cubic Y2O3 [Ia-3], Cu on Y's site, charge +2, spin 1, on the Y site with 6 O at a mean 2.28 Å, about C1 symmetry, nucleus: O with 1 Cu at 1.90 Å and 3 Y at 2.30 to 2.51 Å, 2.94 Å from the atom with the most spin; HSE06 (remark: a lower, rearranged state exists); Fermi contact hyperfine coupling a_iso of ¹⁷O -2.78 MHz; A_dip(¹⁷O) (A∥ = A_iso + 2A_dip) -3.15 MHz; quadrupolar coupling constant χ of oxygen-17 -7.06 MHz; EFG asymmetry (Vxx − Vyy)/Vzz 0.31; spin-up minus spin-down electron count in the atom's Voronoi cell 0.034 electrons; site-projected net spin of s character (PAW sphere) 0.001 electrons
wurtzite BeO [P6_3mc, No. 186], interstitial zinc diffusion, path: the lowest for long-range travel within one plane, charge 0; r2SCAN (remark: a rival form or path lies close; not checked against measurements); volume of migration, defined as +∂Em/∂p 1.8 Å3; ∂Em/∂ε_biax in the (001) plane, tensile strain positive 28 meV/%; lower limit over orientations of the slope of hopping barrier versus tensile strain, uniaxial loading along [100] -20 meV/%; maximum strain derivative of the migration barrier over orientations, uniaxial stress along [100] (tensile strain positive) 29 meV/%
W(110), with half a layer of O in threefold hollows (2×1), band of the antisymmetric W-O stretch of O bonded to Si and three W (the higher in wavenumber of 2 such; one mode per cell) at the reacting site after the step SiMe3(NMe2) → SiMe3* + NMe2*, 1.1 nm² cell; r²SCAN+rVV10 (remark: not checked against measurements; the product may have lower forms); surface-normal component of the infrared intensity per cell 0.2 km/mol
bixbyite In2O3(111) ALD starting surface with 3.4 bridging hydroxyls (OH) per nm², reaction OH* + AcOH → OAc* + H2O (surface group's replacement), 1.78 nm² surface cell; r²SCAN+rVV10 (remark: not checked against measurements; no saddle was found; the barrier from the intact adsorbed state is unknown; the product isn't quite the equation's); Ea (relative to the path's starting point) 0.00 eV; overall activation energy, largest rise from any state to a later one, with desorption included 0.81 eV